1. SrMg2Y [P4/mmm, tetragonal], (110) face, slab thickness = 8.4 Å: DFT-PBEsol WF 3.15 eV